Calculated properties

Si(111):F (1 F per top Si), etch step (*Si)3SiF + MeOH(g) → (*Si)3Si(OCH3) + HF(g) (MeOH replacing F), supercell cross-section 1.15 nm² / transition-state theory on HSE06-D3(BJ)//r²SCAN+rVV10 with a ωB97M-V cluster correction (remark: r2SCAN+rVV10 missed its lab check on barriers) / log10 reaction rate (s⁻¹ per free site, from gas, 1 Torr, 25 °C) -9.1 / log10 reaction rate (s⁻¹ per free site, from gas, 1 Torr, 250 °C) -4.7 / log10 reaction rate (s⁻¹ per free site, from gas, 1 Torr, 600 °C) -2.3 / base-10 logarithm of the first-order rate constant in s⁻¹ for reaction of the adsorbed reactant at 25 °C -1.8 / base-10 logarithm of the first-order rate constant in s⁻¹ for reaction of the adsorbed reactant at 250 °C 4.3 / base-10 logarithm of the first-order rate constant in s⁻¹ for reaction of the adsorbed reactant at 600 °C 7.5
α-quartz SiO₂(0001) at a coverage of 9.7 F nm⁻², etch step (*O)SiF3 + HF(g) → *OH + SiF4(g) (HF breaking the last Si-O back bond; once the site has reacted with 1 HF), supercell cross-section 1.44 nm² / transition-state theory on RPBE//r²SCAN+rVV10 (remark: r2SCAN+rVV10 missed its lab check on barriers) / log10 reaction rate (s⁻¹ per free site, from gas, 1 Torr, 25 °C) -19.7 / log10 reaction rate (s⁻¹ per free site, from gas, 1 Torr, 250 °C) -10.4 / log10 reaction rate (s⁻¹ per free site, from gas, 1 Torr, 600 °C) -5.5